Simulation summary

SevenNet-l3i5 (machine-learned potential) predicts that a neutral niobium antisite on the aluminum site (Nb_Al) (site 3 of 5) in Nb2MoAl9 (C2/m) (36-atom cell, from the pure elements) has a formation energy E_f of 0.53 eV.
PBEsol gives a neutral indium vacancy (V_In) in FrTl2In (P21/m) (32-atom cell, from the pure elements) a formation energy E_f of 0.49 eV.